Calculated properties

Calculations on PdS2O5 [#15] (biaxially strained by -1.2% in the (010) plane) with rev-vdW-DF2 yield a largest S–ligand distance in the first coordination shell of 1.700 Å and a strain along the (010) plane normal of 1.551 %.
Calculations on Sn2PtS6 [P-3m1] with revTPSS yield a hole conductivity effective mass (directional harmonic mean) of 2.330 m0.
Calculations on Ti5Ir [#12] with vdW-DF (remark: doubtful: it includes the strain energy of another functional's geometry) yield an E_f of -0.35 eV/atom.
Calculations on niccolite (NiAs) (biaxially strained by -1.5% in the (10-10) plane) with DFT (r2SCAN) yield a density of electronic states g(E) within roughly 0.2 eV on either side of the Fermi level of 0.490 states/eV per atom, an average v_F of 5.959 10⁵ m/s, a total energy per atom referenced to zero strain of 3.895 meV atom⁻¹ and a mean in-plane stress σ_∥ (positive = tensile) of -2.975 GPa.